{"formula": "Y3GaSe4S2", "sg": "P1", "case": "+1.2% biaxial strain in the (001) plane", "xc": "r2SCAN", "longest distance from Ga to its first shell of neighbours [Å]": 2.439, "strain normal to the (001) plane [%]": -1.037}
{"formula": "ordered K2LiAl0.5Ga0.5P2", "sg": "I222", "case": "under 2 GPa", "xc": "HSE06", "longest distance from Ga to its first shell of neighbours [Å]": 2.420, "change in volume [%]": -5.546}
{"formula": "Sc2Ga4AlInO12", "sg": "C2", "case": "+2% uniaxial strain along [100]", "xc": "r2SCAN", "longest distance from Ga to its first shell of neighbours [Å]": 1.898, "mean transverse strain [%]": -0.610}
{"formula": "Al1 As4 Ga1 In1 Sc1", "sg": "Pm", "case": "under 1 GPa", "xc": "r2SCAN", "longest distance from Ga to its first shell of neighbours [Å]": 2.477, "change in volume [%]": -1.468}
{"formula": "wolframite-type GaTaO4", "sg": "P2/c", "case": "+1% biaxial strain in the (001) plane", "xc": "HSE06", "longest distance from Ga to its first shell of neighbours [Å]": 2.074, "strain normal to the (001) plane [%]": -0.796}
{"formula": "CH7Ga3O", "sg": "P-1", "case": "-1.2% isotropic strain within the (010) plane", "xc": "rVV10", "longest distance from Ga to its first shell of neighbours [Å]": 1.763, "strain normal to the (010) plane [%]": 2.063}
{"formula": "ordered Al0.25Ga0.75Te0.75Se0.25", "sg": "Cm", "case": "-1% isotropic strain within the (001) plane", "xc": "HSE06+D3", "longest distance from Ga to its first shell of neighbours [Å]": 2.635, "strain normal to the (001) plane [%]": 0.559}
{"formula": "ordered Ga0.5In1.5NSb", "sg": "Pm", "case": "uniaxially strained by -1.2% along [001]", "xc": "r2SCAN", "longest distance from Ga to its first shell of neighbours [Å]": 1.960, "mean transverse strain [%]": 0.207}